Simulation summary

r²SCAN run on Ca2N3Sc2 (R-3m, rhombohedral), spin-orbit: if heavy finished: ρ(300 K) for 8 nm × 8 nm wire (r2SCAN, SOC-corrected where applicable) = 27.6 μΩ·cm
r²SCAN+rVV10 run on Tl2Zn3S4 (Ibam) finished: volume per atom = 22.4 Å^3/atom
r²SCAN run on ZrNi2B2C (P4/nmm) (remark: the magnetic order is undecided) finished: maximum local magnetic moment = 0.27 μB, magnetization = 0.00 T, abs((N_↑ − N_↓)/(N_↑ + N_↓)) at E_F = 0.00 %, E(lowest non-FM order) − E(FM) = -1.2 meV per magnetic atom
r²SCAN+rVV10 run on As4Ga2In2TeZn (P1, triclinic) finished: magnetic moment = 0.00 μB/atom
r²SCAN run on B2 CuPd finished: bulk elastic modulus = 174 GPa
r²SCAN+U run on DyCoO3 (Pnma) finished: formation energy from the elements = -2.62 eV atom⁻¹
HSE run on CsCu2Ge2Se6Tl (P4cc, tetragonal) finished: calculated bandgap = 2.17 eV
r²SCAN+rVV10 run on Ga2OCl4 (P-1), (101) surface finished: surface energy γ = 0.22 J/m2